crystal, symmetry, theory, mean interband ε″ (800–2500 nm)
Ta4BC, "P2/m, monoclinic", r2SCAN meta-GGA, 25
Mg2RuIrSn4, "Amm2, orthorhombic", r2SCAN meta-GGA, 25
TaRu6Ga5, "Cmmm, orthorhombic", r2SCAN meta-GGA, 19
Ba2Zn3InGa4, P-4m2, r2SCAN meta-GGA, 23
Ba6Ag5Zn, "Cmmm, orthorhombic", r2SCAN meta-GGA, 8.0
V4InGaC2, "P-6m2, hexagonal", r2SCAN meta-GGA, 26
Ni2AuIn, "P4/mmm, tetragonal", r2SCAN meta-GGA, 55
ZrTi2Ga, "P2/m, monoclinic", r2SCAN meta-GGA, 41
In2BiTe, "R-3m, rhombohedral", r2SCAN+rVV10, 17
YV2B6, P6/mmm, r2SCAN meta-GGA, 23
Pd6Cu5Sn, "Cmmm, orthorhombic", r2SCAN meta-GGA, 36
PtTeCl, "P42/mmc, tetragonal", r2SCAN+rVV10, 2.8
La2MgCoTe, "P4/mmm, tetragonal", r2SCAN+rVV10, 22
VNi2Al5, "I4/mmm, tetragonal", r2SCAN meta-GGA, 24
Hf2Zr2O, "P4/mmm, tetragonal", r2SCAN meta-GGA, 30
NbRh2Pt6, "P42/mnm, tetragonal", r2SCAN meta-GGA, 63
ThNi2B2C, "I4/mmm, tetragonal", r2SCAN meta-GGA, 12
Hf6Ga2B, P-62m, r2SCAN meta-GGA, 22
Np2AmO6, "P-3m1, trigonal", r2SCAN+U, 3.0
Mn4ZnAlC2, P-6m2, r2SCAN meta-GGA, 42
Y2ZnSi2, "C2/m, monoclinic", r2SCAN meta-GGA, 23
Pd8In2P, "P4/mmm, tetragonal", r2SCAN meta-GGA, 43
ZrNb2Al2, P4/mbm, r2SCAN meta-GGA, 22
Sc3NiRh2Ga3, "P-62m, hexagonal", r2SCAN meta-GGA, 41
CaZn2Ge2, I4/mmm, r2SCAN meta-GGA, 11
Sc2HfRu2, "Cmmm, orthorhombic", r2SCAN meta-GGA, 18
Hf4NiAuP2, Pm, r2SCAN meta-GGA, 31
TiNiB, "Cmcm, orthorhombic", r2SCAN meta-GGA, 24
PdCu2Ag, "P4/mmm, tetragonal", r2SCAN meta-GGA, 17
Nb3ZnC2, "P63/mmc, hexagonal", r2SCAN meta-GGA, 37
SrMn2O6, "P-31m, trigonal", r2SCAN+U, 6.0
LaZnSn, "P-6m2, hexagonal", r2SCAN meta-GGA, 22